Mg2MoRu (P4mm) / r²SCAN / formation energy: 0.0 eV per atom
tetragonal WCo$_2$Ni (I4/mmm) / r²SCAN / formation energy: 0.1 eV per atom
monoclinic Rh$_3$Zn$_2$In$_2$ (C2/m) / r²SCAN / formation energy: -0.4 eV per atom
tetragonal Ru$_2$ZrAl (P4/mmm) / r²SCAN / formation energy: -0.7 eV per atom
monoclinic La$_3$CBr$_5$ (C2/c) / r2SCAN+rVV10 / formation energy: -1.9 eV per atom
Sr3NbAs4 (Pnma) / r2SCAN+rVV10 / formation energy: -1.1 eV per atom
MoCoAs (Pnma) / r²SCAN / formation energy: -0.1 eV per atom
trigonal BiNi$_2$Se$_3$ (P-3m1) / r²SCAN / formation energy: -0.3 eV per atom
orthorhombic Ag$_3$Te$_2$Se (Immm) / r²SCAN / formation energy: 0.0 eV per atom
tetragonal ScMn$_2$Pt$_9$ (P4/mmm) / r²SCAN / formation energy: -0.7 eV per atom
monoclinic Ce$_8$CrS$_{17}$ (C2/m) / r²SCAN / formation energy: -2.0 eV per atom
trigonal Cs$_3$TlHg$_2$Br$_8$ (P-3m1) / r2SCAN+rVV10 / formation energy: -1.2 eV per atom
CsK2CeI8 (P2/m, No. 10) / r2SCAN+rVV10 / formation energy: -1.4 eV per atom
orthorhombic TlBi$_2$CuS$_4$ (Cmcm) / r2SCAN+rVV10 / formation energy: -0.4 eV per atom
monoclinic MnTi$_2$Te$_6$ (C2/m) / r2SCAN+rVV10 / formation energy: -0.7 eV per atom
monoclinic Cm$_2$Br$_3$ (C2/m) / r2SCAN+rVV10 / formation energy: -1.6 eV per atom
Sr3AlO (Pm-3m) / r2SCAN+rVV10 / formation energy: -1.3 eV per atom
Au3AsS3 (R3c) / r²SCAN / formation energy: -0.1 eV per atom
Nd4Si2O7Se3 (I41/amd) / r²SCAN / formation energy: -3.1 eV per atom
As2CdLa2MnO2 (P-4m2) / r²SCAN / formation energy: -2.1 eV per atom
monoclinic Cs$_3$TlIn$_2$Br$_6$ (C2/m) / r2SCAN+rVV10 / formation energy: -1.4 eV per atom
tetragonal Sc$_2$FePtC (P4/mmm) / r²SCAN / formation energy: -0.7 eV per atom
Na2IrH2F8 (C2/m) / r²SCAN / formation energy: -2.2 eV per atom
monoclinic Hg$_3$CrO$_2$F$_6$ (C2/m) / r2SCAN+U+rVV10 / formation energy: -1.7 eV per atom
monoclinic CsBeNpTe$_3$ (P2$_1$/m) / r2SCAN+rVV10 / formation energy: -1.1 eV per atom
orthorhombic SrMg$_{14}$MnO$_{16}$ (Pmmm) / r2SCAN+U / formation energy: -2.9 eV per atom
YScMgGa (F-43m) / r²SCAN / formation energy: -0.4 eV per atom
KTbMgBr6 (P-31c) / r2SCAN+rVV10 / formation energy: -2.0 eV per atom
hexagonal Ta$_6$CoSn$_2$ (P-62m) / r²SCAN / formation energy: 0.0 eV per atom
cubic SrY$_3$Co (Pm-3m) / r²SCAN / formation energy: 0.1 eV per atom
orthorhombic Mg$_5$PtAu$_2$ (Pbam) / r²SCAN / formation energy: -0.6 eV per atom
Ba8PtAg2In (P2/m) / r²SCAN / formation energy: -0.3 eV per atom